DFT results

[M06-SX] Rb2MnI4 (I4/mmm), -2.25% biaxial strain in the (001) plane: calculated band gap = 3.92 eV
[DD-RSH-CAM] Cs1 F6 Rb1 Te1 (P3, no. 143), +1% biaxial strain parallel to (0001): calculated band gap = 9.10 eV
[HSE06] C5 Pb1 Si4 (I-4, no. 82): calculated band gap = 2.77 eV
[HSEsol] rocksalt YP: calculated band gap = 0.00 eV; vs measured: band gap = 1.0 eV
[HISS+SOC] La2 Ni1 Pd1 Sb2 (P-6m2, no. 187): calculated band gap = 0.00 eV
[rVV10] galena (PbS) (Fm-3m): calculated band gap = 0.45 eV; vs measured: band gap = 0.4 eV (bulk)
[HSE06+D3(BJ)] Cd1 I4 V1 (C2/m, no. 12): calculated band gap = 2.31 eV
[HSE06] YRe2Ga2C (P4/mmm), on the lattice of YMn2Ga2C: calculated band gap = 0.00 eV
[HSE06] Ba3Sr4O7 (Immm): calculated band gap = 3.85 eV
[rVV10] Cl1 H3 Si1 (Pmn21, no. 31): calculated band gap = 4.84 eV
[DSH] Ba1 C1 O3 (Imm2, no. 44): calculated band gap = 8.35 eV
[PBEsol] Ag1 As2 Cu1 Ga4 Te4 (C222, no. 21): calculated band gap = 0.00 eV
[B1WC] Mg1 Se2 Zn1 (P3m1, no. 156), [0001] axis strained uniaxially by -3%: calculated band gap = 2.51 eV
[HSE06] TiNi4Ga (C2/m): calculated band gap = 0.00 eV
[HSE06] Hg1 Na4 Sb2 (R-3m, no. 166): calculated band gap = 1.23 eV
[LDA (VWN)] B2 RhAl (Pm-3m), -1% uniaxial strain along [110]: calculated band gap = 0.00 eV